Simulation summary

compound	symmetry	system	theory	remark	result
step SiH3N(C(CH3)(NCH(CH3)2))(CH(CH3)2)(ad) → SiH2N(C(CH3)(NCH(CH3)2))(CH(CH3)2)(ad) + H(ad) at the Ni-terminated (100) face of δ-phase Ni2Si (axis convention b < a < c)	-	-	r2SCAN+rVV10//rev-vdW-DF2	not checked against measurements	energy of reaction with all species adsorbed separately -0.49 eV
gas-phase reaction Pt(MeCp)Me3 + H2O → PtMe3(OH) + MeCpH	-	-	CCSD(T)//PBE0-D3(BJ)	not checked against measurements; a structure keeps a stray imaginary mode	298 K reaction enthalpy 166.8 kJ mol⁻¹
wurtzite Ga0.75Sc0.25N with In on 4.17% of the cation sites	-	stress-free, one quasi-random Ga34Sc12In2N48 cell, uniform polarization reversal through the layered hexagonal structure	r²SCAN	the same calculation in r2SCAN+rVV10 missed its lab check; real films switch at far lower fields	ideal coercive field from the steepest point of the switching energy profile, forward 26.2 MV/cm; theoretical intrinsic coercivity from the steepest slope of the polarization-reversal path, backward 26.0 MV/cm
amorphous InGaZnO_x (In/Ga/Zn molar ratio 2/1/2)	-	Zn atom (bonded to 4 O; 2.31 Å from the defect) at interstitial H (charge -1; as a hydroxyl; nearest metals Zn at 2.3 Å, Zn at 2.4 Å, In at 2.5 Å, In at 2.7 Å and In at 3.3 Å)	LAK on r2SCAN geometries	such values missed their lab check; a learned potential made the glass; metals trap two of the electrons, and in HSE06 such forms are almost never as stable as charge +1; includes a lasting rearrangement of the glass; the sign means little, as η is near 1	nuclear quadrupole coupling constant C_Q of ⁶⁷Zn 21.4 MHz
a-In2O3	-	O atom (bonded to 4 In; 3.88 Å from the defect) (the higher in coupling of 2 such) at interstitial H (charge -1; as a hydroxyl; nearest metals In at 2.6 Å, In at 2.7 Å, In at 2.8 Å, In at 2.9 Å and In at 3.0 Å)	HSE06 on r2SCAN geometries	such values missed their lab check; a learned potential made the glass; metals trap two of the electrons, and in HSE06 such forms are almost never as stable as charge +1; includes a lasting rearrangement of the glass	¹⁷O quadrupolar coupling constant C_Q -2.20 MHz
a-InGaZnO4	-	Ga atom (bonded to 4 O; 3.73 Å from the defect) at an O vacancy holding one H (charge -1; as H on metal; the missing O was bonded to 2 Ga and 1 Zn; nearest metals Ga at 1.9 Å, Zn at 2.5 Å, Ga at 2.9 Å, Ga at 3.1 Å and In at 3.6 Å)	LAK on r2SCAN geometries	such values missed their lab check; a learned potential made the glass; metals trap two of the electrons, and in HSE06 such forms are almost never as stable as charge +1; includes a lasting rearrangement of the glass	⁷¹Ga QCC (C_Q) 11.6 MHz
fluorinated m-HfO2(-111) with 18.3 F/nm²	-	reaction HfBr3* + F* → Hf vacancy + HfFBr3(g) at a top Hf atom (originally bonded to already come out onto the surface, 6.3 Å from its site, and has 6 F), rebuilt surface, 1.31 nm² simulation cell	r2SCAN+rVV10	not checked against measurements; the surface has many rebuilt forms, and lower ones may exist; the surface is metastable, as it has a lower form	energy change on desorption of the etch product 2.86 eV
monoclinic ZrO2	P21/c	interstitial Zr, charge -1, spin 1/2, about C1 symmetry, nucleus: Zr with 7 O at 2.10 to 2.36 Å and 1 Zr at 2.63 Å, 5.11 Å from the atom with the most spin	r2SCAN on HSE06 geometries	hardly checked against measurements for such a metal; the orbital term is left out, and may be large; the isotropic part lacks core polarization; in a test radical the isotropic part was over 25% off the all-electron value	b(⁹¹Zr) (axial hf coupling, A∥ = a + 2b) -4.60 MHz
amorphous InGaZnO_x (In/Ga/Zn molar ratio 1/1/4)	-	O atom (bonded to 1 In, 1 Ga and 2 Zn; to 1 In and 3 Zn without the defect; 2.70 Å from the defect) at an O vacancy (charge +2; the missing O was bonded to 1 In, 1 Ga and 2 Zn; nearest metals Ga at 2.0 Å, Zn at 2.1 Å, Zn at 2.6 Å, In at 2.7 Å and Zn at 3.2 Å)	r²SCAN	not checked against measurements; a learned potential made the glass; includes a lasting rearrangement of the glass; without the cell's charged background, about 0.2 eV higher per unit of positive charge; with the core hole its sign may differ	initial-state ΔBE(O 1s) vs. the O mean in the defect-free film 0.70 eV; defect-induced initial-state shift in the O 1s binding energy of the same atom 0.74 eV
Sc-doped wurtzite GaN with Sc on 16.7% of cation sites	-	(0001)-oriented film at 0% biaxial strain, single Ga40Sc8N48 special quasirandom structure, monodomain	LDA	the same calculation in r2SCAN+rVV10 missed its lab check	effective thin-film piezoelectric coefficient d33,f (substrate-clamped, along the surface normal) 3.98 pm/V
zinc-blende SiC	-	interstitial copper diffusion, path: the lowest for long-range travel, charge +1	HSE06	not checked against measurements	lowest principal value of the elastic dipole difference, saddle point minus orientation-averaged ground state (positive = expansive) -4.9 eV; second-largest eigenvalue of the migration dipole tensor P_sad − ⟨Pgs⟩, ground state averaged over its orientations, positive sign for dilation 6.5 eV; maximum eigenvalue of the elastic dipole difference P_saddle − ⟨Pgs⟩, with ⟨ ⟩ the average over orientations (positive = expansive) 6.5 eV
amorphous InGaZnO_x (In/Ga/Zn molar ratio 2/2/1)	-	In atom (bonded to 6 O and 1 H; to 6 O without the defect; 2.17 Å from the defect) at interstitial H (charge -1; as H on metal; nearest metals In at 2.0 Å, Ga at 2.1 Å, In at 2.2 Å, Ga at 2.6 Å and Ga at 3.0 Å)	r²SCAN	such values missed their lab check, which had only other elements; a learned potential made the glass; usually not the lowest form at this charge	¹¹⁵In quadrupolar coupling constant C_Q -280 MHz; electric field gradient asymmetry parameter 0.78